[DD-RSH-CAM] ordered Hf0.5Zr0.5O2 (space group P-1, no. 2), Cr dopant on a Zr site, atomically ordered alloy (remark: this method missed its lab check on levels): E_ZPL (hole capture, initial charge -2) = 5.00 eV, relaxation energy for hole capture in charge state -2 = 2.26 eV, mean phonon energy Eph for capture of a hole by the -2 charge state = 50 meV, lower bound on the Huang–Rhys factor S for hole capture in charge state -2 = 45.5, classical NMP hole-capture barrier (initial charge state -2) = 0.82 eV, luminescence band maximum for radiative capture of a hole by the defect with charge -2 = 2.73 eV
[HSE06] α-Al2O3 (space group R-3c), interstitial Mo, in its lowest form at each charge (remark: the supercell may bias an open shell's anisotropy; not checked against measurements): ΔE^f (q = +2, EF = Ev, hydrostatic, ΔV/V0 = -1.5%) = 474 meV, ΔE^f (q = +2, EF = Ev, hydrostatic, ΔV/V0 = +1.5%) = -462 meV, E_form(ε_biax = -2%) − E_form(ε_biax = 0), (001) plane, q = +2, EF = EV = 976 meV, E_form(ε_biax = +2%) − E_form(ε_biax = 0), (001) plane, q = +2, EF = EV = -502 meV, strain-induced shift in formation energy for the lowest-energy defect orientation, uniaxial stress along [100], -1% strain, q = +2, EF = E_VBM = 169 meV, strain-induced shift in formation energy for the lowest-energy defect orientation, uniaxial stress along [100], +1% strain, q = +2, EF = E_VBM = -94 meV
[RPBE] C2H4 on clean Co(0001), 1.19 intact molecules per nm²: min. d(C–Co), adsorbate C to surface Co = 2.09 Å
[HSE06 on r²SCAN geometries] amorphous InGaZnO4 (cooled at 3 K/ps), O atom (bonded to 3 In; 2.80 Å from the defect) at an O vacancy holding two H (charge 0; as two H on metals; the missing O was bonded to 2 In and 1 Ga; nearest metals Ga at 1.9 Å, In at 2.0 Å, In at 2.5 Å, Zn at 3.1 Å and Ga at 3.4 Å) (remark: such values missed their lab check; a learned potential made the glass): electric quadrupole coupling constant C_Q of the O-17 nucleus = 3.89 MHz
[HISS] O-site vacancy in amorphous quaternary In–Ga–Zn–O, In:Ga:Zn = 4:1:1, N = 174 atoms, sample 7, EF − E_CBM = 0, with respect to ½O2 (remark: a learned potential made the glass; not checked against measurements): ΔEf(min) + ΔEm(long-range) for charge state +2 = 4.11 eV
[ωB97M-V//ωB97X-D3(BJ)] gas-phase dissociation FeCpCl(CO)2⁻ → FeCp(CO)2 + Cl⁻ (remark: not checked against measurements): dissociation energy (T = 0 K) = 0.83 eV
[r²SCAN-D4//ωB97X-D3(BJ)] the gas-phase dissociative ionization e⁻ + GeMeEt → GeMe + C2H5⁺ + 2 e⁻ (remark: not checked against measurements): 0 K thermochemical threshold energy = 10.62 eV
[PBE0-D3(BJ)//ωB97X-D3(BJ)] gaseous Mo(MeCp)(CO)2, name: dicarbonyl(methylcyclopentadienyl)molybdenum: electronic energy difference E(quartet) − E(doublet) = 0.17 eV
[transition-state theory on HSE06-D3(BJ)//r²SCAN+rVV10] otherwise H-saturated Si(001)(2×1), reaction GeCl4(g) → GeCl3* + Cl* (dissociative adsorption; GeCl3 goes to the Ge atom and Cl to the Si atom) at the two atoms of one dimer (bare Si and bare Ge), 2.36 nm² surface cell (remark: r2SCAN+rVV10 missed its lab check on barriers): log10 of the rate coefficient in s⁻¹ for crossing the barrier out of the adsorbed state at 800 °C = 11.7, log10 of the rate coefficient in s⁻¹ for crossing the barrier out of the adsorbed state at 1000 °C = 11.8
[ωB97M-V//PBE0-D3(BJ)] gas-phase reaction Al(NMe2)(OiPr)2 → Al(OiPr)2 + NMe2 (remark: not checked against measurements): ΔH_diss(298 K) of the bond = 396.7 kJ mol⁻¹, Gibbs energy change on reaction at 298 K and 1 bar = 338 kJ mol⁻¹, Gibbs energy change on reaction at 500 K and 1 bar = 298 kJ mol⁻¹, Gibbs energy change on reaction at 700 K and 1 bar = 259 kJ mol⁻¹
[transition-state theory with Eckart tunneling on PBE0-D3(BJ)//ωB97X-D3(BJ)] the gas-phase ligand exchange BCl3 + AlH3 → BHCl2 + AlH2Cl (remark: not checked against measurements; in ωB97M-V at 300 °C it's limited by collisions, so only an upper bound; overstated, as the saddle lies below the reactants; a second search found a slower path, over a saddle): common logarithm of the high-pressure limiting rate coefficient in cm³ molecule⁻¹ s⁻¹ at 100 °C = -9.3, common logarithm of the high-pressure limiting rate coefficient in cm³ molecule⁻¹ s⁻¹ at 200 °C = -9.3, common logarithm of the high-pressure limiting rate coefficient in cm³ molecule⁻¹ s⁻¹ at 300 °C = -9.3, common logarithm of the high-pressure limiting rate coefficient in cm³ molecule⁻¹ s⁻¹ at 400 °C = -9.2
[r²SCAN+rVV10//rev-vdW-DF2] CHC(ads) layer on TiSi2(131) (C54 phase, Si/Ti-term., a < b < c), surface cell area 1.11 nm² (remark: not checked against measurements; the surface itself rearranges; lies above a mixture of thinner and denser layers in rev-vdW-DF2): mean energy of formation per adsorbate from CH4(g) and H2(g) at 7.2 per nm² = 3.51 eV
[DD-PBE0 on HSE06 geometries] baddeleyite-type HfO2, complex formed by a N dopant on an O site and a N dopant on an O site, charge +1, spin 1/2, on the O site with 3 Hf at a mean 2.08 Å and the O site with 3 Hf at a mean 2.08 Å, about C1 symmetry, nucleus: O with 4 Hf at 2.15 to 2.26 Å, 5.03 Å from the atom with the most spin: ¹⁷O isotropic hyperfine coupling constant = -5.61 MHz, electron–nuclear dipolar coupling constant T for ¹⁷O (A∥ = A_iso + 2T) = -1.16 MHz, ¹⁷O CQ = -0.84 MHz, N↑ − N↓ in the atom's Voronoi cell = 0.007 electrons
[r²SCAN] GaN (P63mc) with Zn on 2.78% of the Ga sites (1.2×10²¹ cm⁻³), periodic array of neutral dopants, at the undoped r2SCAN lattice, site symmetry 3m (remark: not checked against measurements; the moment in the relaxation may come from a coarse k-mesh): total magnetic moment per dopant = 0.22 μB
[r²SCAN on r²SCAN+rVV10 geometries] hydrogenated amorphous silicon carbonitride (SiCN:H) with 21% H (modelled as Si46N32C26H28), reaction Si-H + HF → Si-F + H2 of one molecule with one Si-H bond, at one 1.49 Å bond picked as typical, with the attacked Si bonded to H at 1.49, N at 1.80, C at 1.88 and C at 1.96 Å, and the leaving H to 1 Si (remark: barely checked against measurements; the glass is a bond-switching model; this glass's gap and easiest reactions may be those of defects; probably about 0.2 eV too low, to judge by coupled cluster on molecules): transition state energy ETS (referenced to the free gas and pristine glass) = 1.25 eV, activation energy Ea from the lowest-energy pre-reaction state at the bond = 1.65 eV
[PBEsol ΔSCF on r²SCAN+rVV10 geometries] bare InP(110), surface In atom (bonded to 3 P, and to Cl of the adsorbate; 0.3 Å below the adsorbate-free surface's top heavy atom) beside the adsorbed product of the step HfCl4 → HfCl3* + Cl*, coverage 0.68 per nm² (remark: its lab check passed, but had no case like this; the product may have lower forms): ΔBE(In 3d5/2) vs. the substrate peak = 0.06 eV
[r²SCAN-D4//ωB97X-D3(BJ)] unimolecular decomposition of GeCl(NH2)(g) to Ge(NH2)(g) and Cl(g) (remark: not checked against measurements): bond dissociation energy at 0 K = 4.20 eV
[r²SCAN] alpha-quartz SiO2 (space group P3221), Zr on Si's site next to interstitial O, charge -2, C1 symmetry, atom: the defect's O, with 1 Si and 1 Zr as neighbours (remark: further local modes may be missing): single-atom spring constant k_max along the stiffest direction with all other atoms clamped = 38.2 eV/Å², second-largest eigenvalue of the single-atom Hessian (all other atoms frozen) = 9.33 eV/Å², on-site force constant along the softest direction (all other atoms fixed) = 5.98 eV/Å²
[r²SCAN ΔSCF on r²SCAN+rVV10 geometries] bare TiN(100), N atom (bonded to 2 C and Zr, and to Ti of the surface; N-C 1.46 to 1.47 Å, N-Zr 2.33 Å, N-surface Ti 2.26 Å; one of 2 alike) of intact adsorbed ZrCp(NMe2)3, coverage 0.86 per nm² (remark: not checked against measurements; the hole is probably overscreened in this small cell): N 1s BE shift (adsorbate-free surface WF added, ref. N bonded to 2 C and Zr in ZrCp(NMe2)3 gas) = -1.14 eV, final-state (screening) part of the N 1s shift (relative to N bonded to 2 C and Zr in gaseous ZrCp(NMe2)3, after adding the adsorbate-free surface's work function) = -1.90 eV
[r²SCAN on r²SCAN+rVV10 geometries] a-SiC:H with 42 at.% H (modeled as Si40C44H60), one CO2 molecule, lowest-energy site in one cell, centered 2.15 Å from the nearest atom of the pristine glass, shortest contact O–H 2.11 Å (remark: not checked against measurements; the glass is a bond-switching model; for the intact gas, which may also react with the glass): dissolution energy (referenced to the free gas, negative if favorable) = 0.48 eV
[harmonic transition-state theory on RPBE//rev-vdW-DF2] reaction HI* + O* → OH* + I* on Al-terminated θ-CuAl2(001) (remark: a lower minimum than the products' lies just after the saddle): log10 of the backward rate constant in site⁻¹ s⁻¹ at 300 °C and unit coverages = 6.1
[rev-vdW-DF2] atomic Si adsorbed on Rh(111) (remark: this method missed its lab check): formation energy (reference species: SiH4(g), H2(g)) = -1.49 eV
[r²SCAN+rVV10 with HSE06 band edges] alpha-SnO, Hf dopant on a Sn site (remark: a further charge may be stable; this method missed its lab check): maximum stable charge state = 1 e, minimum stable charge q_min = 0.00 e
[CCSD(T)//ωB97X-D3(BJ)] dipolar dissociation (DD) channel e⁻ + In(OH)3 → [OH]⁻ + [In(OH)2]⁺ + e⁻ (gas phase) (remark: not checked against measurements): 0 K thermochemical threshold energy = 9.54 eV
[PBE0-D3(BJ)//ωB97X-D3(BJ)] intermediate of the gas-phase ligand exchange RhCp(CO)2 + AlCl3 → RhCl(CO)2 + AlCpCl2, singlet, both breaking and forming bonds present (remark: not checked against measurements): enthalpy change from the free reactants at 298 K = -33.2 kJ mol⁻¹
[rev-vdW-DF2//r²SCAN+rVV10] β-Si3N4(0001) surface with 6.0 NH2/nm² and 6.0 NH/nm², reaction N-SiH(NMe2)2* + NH2 → N-Si(NMe2)2* + NH3 (hydrogen abstraction by a radical; following N-H* + SiH(NMe2)3 → N-SiH(NMe2)2* + HNMe2; the grafted Si is bonded to one NH of the surface), 1.50 nm² supercell (remark: not checked against measurements): energy of the separated products relative to the separated reactants = -0.89 eV, reaction energy from separated reactants to separated products at the most favorable site found = -0.94 eV, reaction energy ΔE from non-interacting reactants to adsorbed products, desorption not included = -1.16 eV, desorption energy of the gaseous byproduct = 0.27 eV
[r²SCAN] amorphous In-Ga-Zn-O (In:Ga:Zn = 2:2:1), Ga atom (bonded to 5 O; 3.82 Å from the defect) at interstitial H (charge -1; as a hydroxyl; nearest metals Zn at 2.4 Å, Ga at 2.5 Å, In at 2.5 Å, In at 3.0 Å and Ga at 3.2 Å) (remark: such values missed their lab check; a learned potential made the glass; it may ionize in a larger cell; metals trap two of the electrons, and in HSE06 such forms are almost never as stable as charge +1): C_Q (e²qQ/h) of ⁷¹Ga = -9.7 MHz, ηQ = 0.33
[LAK + Boltzmann transport with a constant relaxation time] Sr4In2N (space group I41/amd), r2SCAN structure (remark: the same calculation in r2SCAN missed its lab check on Hall coefficients for a constant mean free path; so anisotropic that a polycrystal's value can lie far from the mean): ordinary Hall coefficient R0 at 295 K in a weak field parallel to a (negative for electron-like carriers) = 25.2 ×10⁻¹⁰ m³/C, low-field ordinary Hall coefficient RH at 295 K for B ∥ c = 6.48 ×10⁻¹⁰ m³/C, ordinary ⟨RH⟩ (295 K, B → 0, orientation average) = 19.0 ×10⁻¹⁰ m³/C
[r²SCAN+rVV10] P42/nmc-phase ZrO2 whose cation sites are 3.12% Ca and whose O sites are 1.56% vacant, the vacancies compensating the dopant, in-plane cell vectors of the polar phase's (111) plane scaled by +3% biaxial strain, own orientation of lowest energy, one special quasi-random Zr31CaO63 cell (remark: the tetragonal cell is distorted, and is tetragonal only on average): mean Bader charge on Ca atoms = 1.59 e, mean Bader charge on Zr atoms = 2.69 e, mean Bader charge on O atoms = -1.35 e
[transition-state theory on optB88-vdW//r²SCAN+rVV10] hydroxylated monoclinic ZrO2(-111), with 4.5 bridging OH per nm², reaction MoCl5 → MoCl4* + Cl* at a full inhibitor layer of acetylacetone (enol) (bound by Hacac + OH* → C5H7O2* + H2O; 3.0 per nm²), less one molecule per cell,, 1.33 nm² cell, gas at 10 Pa (remark: not checked against measurements; an unconfirmed saddle; the reference layer relaxed to a lower form; with estimated vibrations): log10 of the rate constant of the reverse reaction in s⁻¹ at 400 °C = 10.2, log₁₀ of the forward reaction rate per surface site (s⁻¹) at 400 °C, back reaction ignored = 4.1
[HSE06] tetragonal Hf0.5Zr0.5O2 in P42/nmc with La at 6.25% of the cation sites, compensating O vacancies at 1.56% and non-compensating O vacancies at 1.56% of the O sites, 0 GPa, Hf15Zr15La2O62 quasirandom supercell, single configuration (remark: the same calculation in r2SCAN+rVV10 missed its lab check; the tetragonal cell is distorted, and is tetragonal only on average; the cell is held, and may deform if free; linear only in small fields; functionals disagree widely): direction-averaged clamped-strain static permittivity = 43.9, ε_min^S (static, smallest principal value) = 22.0, intermediate principal value of the clamped static dielectric tensor = 44.6, largest principal static dielectric constant at fixed strain = 65.2
[RPBE ΔSCF on r²SCAN+rVV10 geometries] adsorbate-free Cu(111), surface Cu atom (bonded to 9 Cu, and to C of the adsorbate; 0.1 Å above the adsorbate-free surface's top heavy atom; one of 2 alike) beside reacted MgCp2 (split into C5H5Mg (on Cu) and C5H5 (on Cu)), areal coverage of 1.14 per square nanometer (remark: its lab check passed, but had no case like this; other products may be lower): Cu 2p3/2 binding energy (referenced to the Fermi level, calibrated to one measured line) = 932.75 eV, ΔBE(Cu 2p3/2) vs. the substrate peak = -0.06 eV